## AgMgInTe3 (Cm)
DFT (LDA) results
computed VBM–CBM gap: 0.4 eV

## Bi₂SSe₂ (C2/m, monoclinic)
hybrid DFT (HSE06) results
computed VBM–CBM gap: 1.0 eV

## YGe₃ (Cmcm, orthorhombic)
hybrid DFT (HSE06) results
computed VBM–CBM gap: 0.0 eV

## Ba₆Bi₃N₂ (I4/mmm, tetragonal), under uniaxial strain of +2% in the [110] direction
HISS results
remark: doubtful: it relaxed to a cell whose proportions differ from the given one's by over 8%
computed VBM–CBM gap: 0.0 eV

## Mg₅Zr₄ (I4/mmm, tetragonal), +2% (110) biaxial strain, out-of-plane dimension fixed
hybrid DFT (HSE06) results
computed VBM–CBM gap: 0.0 eV

## Pb2ScBiO6 (Fm-3m)
hybrid DFT (HSE06) results
computed VBM–CBM gap: 3.6 eV

## SnCd4Se4Te (R3m), +2.4% biaxial strain in the (0001) plane
DFT-PBEsol results
computed VBM–CBM gap: 0.0 eV

## CaMg2NiSe4 (Fmmm)
hybrid DFT (HSE06) results
computed VBM–CBM gap: 2.2 eV

## Ag₂CaGeS₂Se₂ (Fmm2, orthorhombic)
hybrid DFT (HSE06) results
computed VBM–CBM gap: 2.2 eV

## BiAsSe₂Te (R3̄m, rhombohedral), using the BiSbSe₂Te cell parameters
HSE06+D3 results
computed VBM–CBM gap: 1.0 eV

## VAu₅As (P4/mmm, tetragonal)
hybrid DFT (HSE06) results
remark: not the ground state
computed VBM–CBM gap: 0.0 eV

## HfZrCN (P4mm, tetragonal)
OFR2 results
computed VBM–CBM gap: 0.0 eV

## BaPbNCl (Pmm2, orthorhombic), under 1.5 GPa
hybrid DFT (HSE06) results
computed VBM–CBM gap: 0.0 eV

## MgZn₇O₈ (Cm, monoclinic)
LAK results
computed VBM–CBM gap: 1.8 eV

## Hg3Mn4S3Te4 (R3m), on the lattice of Hg3Zn4S3Te4
DFT (r2SCAN) results
computed VBM–CBM gap: 0.0 eV

## CsKVF₂Br₄ (I4̄m2, tetragonal), using the CsRbVF₂Br₄ cell parameters
DFT (r2SCAN) results
computed VBM–CBM gap: 1.2 eV

## PdCuAsO (P4/nmm, tetragonal), +0.75% biaxial strain parallel to (001)
DFT (LDA) results
computed VBM–CBM gap: 0.0 eV

## GaAl₄AsSb₄ (Imm2, orthorhombic), under 3 GPa
hybrid DFT (HSE06) results
computed VBM–CBM gap: 1.4 eV

## SnCl₂O₃S₂ (P3₁21, trigonal)
TM results
computed VBM–CBM gap: 0.8 eV

## double perovskite NaLa₂TaO₆
hybrid DFT (HSE06) results
computed VBM–CBM gap: 5.7 eV

## Ne (neon) (Im3̄m, cubic), +1% biaxial strain parallel to (001)
revPBE0 results
computed VBM–CBM gap: 15.8 eV
measured: unstrained Ne (solid, Fm-3m): band gap = 21.58 eV

## Y4C3 (I-43d), at 1.5 GPa
DFT (r2SCAN) results
computed VBM–CBM gap: 0.7 eV

## Sc₂MnTeO₈ (Cmmm, orthorhombic), antiferromagnetic order between adjacent (110) planes
hybrid DFT (HSE06) results
computed VBM–CBM gap: 2.2 eV

## MgHgTe₂ (Pmn2₁, orthorhombic), under uniaxial strain of +0.75% in the [010] direction
vdW-DF2 results
computed VBM–CBM gap: 0.4 eV